With r²SCAN + spin-orbit coupling, we obtain for 2H-WS$_2$ (space group P6$_3$/mmc) (remark: The undoped crystal's own electrons and holes change the coefficient by 10 μV/K or more up to 10¹⁸ per cm³ at 900 K, and the second set's often at heavier doping and lower temperature too. Those values hang on the gap, and on giving electrons and holes the same relaxation time. r2SCAN usually makes a gap too narrow. HSE06 gives these bands a gap of 1.51 eV) a thermopower S (undoped, T = 600 K) of -114 uV/K. With r²SCAN+rVV10, we obtain for Ba6AuN (space group P-31m, trigonal) a zz component of the Au electric-field-gradient tensor in its principal axis system of 25.3 ×10²¹ V/m² and an asymmetry parameter of the electric field gradient at Au of 0.00. Calculations on a Pna2$_1$ MgSiN$_2$(120)/R3m Ga$_3$PO$_7$(11$\bar{2}$0) stack with r²SCAN+rVV10 yield a work per unit area to separate the interface into two free surfaces of 2.61 J/m2 and a dipole potential step across the interface of -0.51 eV. With r²SCAN, we obtain for V$_2$Ni$_3$Si (space group R$\bar{3}$m) (remark: With all its spins parallel, the crystal lies 12 meV per spin above this order in r2SCAN, which is far less than in the model. So its spins don't follow the model, and none of these values can be relied on) a T$_N$ of 374 K, a total magnon bandwidth W$_{mag}$ of 181 meV, a speed of the fastest magnons of 19 km/s and a spin-wave velocity along the slowest direction of 16 km/s. Calculations on HgC$_2$NH$_8$Br$_3$ (space group P2$_1$/m) with r²SCAN+rVV10 yield a zz component of the Hg electric-field-gradient tensor in its principal axis system of 35.7 ×10²¹ V/m² and an asymmetry parameter of the electric field gradient at Hg of 0.88. Calculations on Y$_2$FeCoSi$_2$ (space group P$\bar{4}$m2) with r²SCAN yield a spin-wave stiffness of 3620 meV Å² and an exchange stiffness constant of 4.5 pJ/m. Calculations on a Mg contact on AlGaAs$_2$(001) with r²SCAN yield an interfacial energy of -0.04 J/m2. With r²SCAN + spin-orbit coupling, we obtain for FeNi4Zn (space group C2/m) an orbital moment per Fe atom for M ∥ [1 0 0.53] of 0.057 μ_B and a m$_{orb}$(Fe) for M ∥ b of 0.046 μ_B. Calculations on La3SbAsO (space group P21/m) with r²SCAN+rVV10 yield an As quadrupolar coupling constant C$_Q$ (absolute value) of 15.8 MHz, a highest NQR transition frequency for As of 8.86 MHz, a zz component of the O electric-field-gradient tensor in its principal axis system of 0.44 ×10²¹ V/m², an asymmetry parameter of the electric field gradient at O of 0.15, an O quadrupolar coupling constant C$_Q$ (absolute value) of 0.274 MHz and a highest NQR transition frequency for O of 0.082 MHz. Calculations on Ba2AuGa3Al4 (space group P-4m2) with r²SCAN yield a zz component of the Au electric-field-gradient tensor in its principal axis system of -13.7 ×10²¹ V/m² and an asymmetry parameter of the electric field gradient at Au of 0.00. Calculations on NaSi$_2$O$_4$(OH)·H$_2$O (space group Fdd2) with r²SCAN yield a Fröhlich coupling constant α for holes of 14.0. With r²SCAN+U, we obtain for CaCoO(AsO$_4$) (space group P2$_1$2$_1$2$_1$) a zz component of the Ca electric-field-gradient tensor in its principal axis system of -2.81 ×10²¹ V/m², an asymmetry parameter of the electric field gradient at Ca of 0.42, a Ca quadrupolar coupling constant C$_Q$ (absolute value) of 2.77 MHz, a highest NQR transition frequency for Ca of 0.583 MHz, a zz component of the Co electric-field-gradient tensor in its principal axis system of 2.74 ×10²¹ V/m² and an asymmetry parameter of the electric field gradient at Co of 0.41. With r²SCAN+rVV10, we obtain for Cs8Au3I4 (space group C2/m) an electron m* (∥ b) of 0.61 mₑ, an electron effective mass in a direction tilted 7 degrees from the c axis of 1.7 mₑ and a m$_n$* at 7° to the bc-plane normal of 3.3 mₑ. Calculations on NiPdIrO$_6$ (space group P$\bar{3}$1c) with r²SCAN+U yield a zz component of the Ir electric-field-gradient tensor in its principal axis system of 5.93 ×10²¹ V/m² and an asymmetry parameter of the electric field gradient at Ir of 0.00. Calculations on Li$_2$MnBr$_6$ (space group P$\bar{3}$1m) with r²SCAN + spin-orbit coupling yield a Br orbital moment for magnetization along the c axis of 0.011 μ_B and an orbital moment μ$_L$ of Br with magnetisation parallel to [1 $\bar{1}$ 0] of 0.012 μ_B. With r²SCAN with HSE06 band edges, we obtain for interstitial copper in hexagonal Li$_3$P (under the most favorable growth conditions for the defect) a charge-state +2 formation energy (E$_F$ at the VB maximum) of 0.31 eV, a charge-state +1 formation energy (E$_F$ at the VB maximum) of -0.17 eV and a charge-state 0 formation energy (E$_F$ at the VB maximum) of 1.10 eV.